DFT results

Calculations on an In atom (bonded to 5 O at 2.09 to 2.23 Å) in amorphous InGaZnO_x (In/Ga/Zn molar ratio 2/3/1) (defect-free, quenched sample 7) with r2SCAN with semicore states (remark: such values missed their lab check, which had only other elements; a learned potential made the glass) yield a ¹¹⁵In quadrupolar coupling constant C_Q of 315 MHz. With HSE06 on r2SCAN geometries, we obtain for an In atom (bonded to 5 O; to 6 O without the defect; 2.57 Å from the defect) at interstitial H (charge +1; as a hydroxyl; nearest metals Zn at 2.6 Å, In at 2.6 Å, Ga at 2.6 Å, In at 2.7 Å and Zn at 2.8 Å) in non-crystalline InGaZnO4 (remark: such values missed their lab check, which had only other elements; a learned potential made the glass; includes a lasting rearrangement of the glass) a ¹¹⁵In quadrupolar coupling constant C_Q of -243 MHz. Calculations on an In atom (bonded to 4 O; 3.49 Å from the defect) at interstitial H (charge -1; as H on metal; nearest metals Zn at 1.7 Å, Zn at 1.7 Å, Zn at 2.1 Å, In at 3.4 Å and Zn at 3.5 Å) in amorphous In-Zn-O with In:Zn = 1:1 with HSE06 on r2SCAN geometries (remark: such values missed their lab check, which had only other elements; a learned potential made the glass; usually not the lowest form at this charge; includes a lasting rearrangement of the glass) yield a ¹¹⁵In quadrupolar coupling constant C_Q of 420 MHz. With HSE06 on r2SCAN geometries, we obtain for an In atom (with a share of the trapped electrons; neighbours O at 2.13, 2.17, 2.24 and 2.40 Å; nearest metal Ga at 2.99 Å; 4.08 Å from the defect) at interstitial H (charge -1; as a hydroxyl; nearest metals In at 2.4 Å, In at 2.5 Å, In at 2.5 Å, In at 2.9 Å and Ga at 3.2 Å) in amorphous In-Ga-O with In:Ga = 2:1 (remark: such values missed their lab check, which had only other elements; a learned potential made the glass; it may ionize in a larger cell; metals trap two of the electrons, and in HSE06 such forms are almost never as stable as charge +1; includes a lasting rearrangement of the glass) a ¹¹⁵In quadrupolar coupling constant C_Q of -259 MHz and a ηQ of 0.72.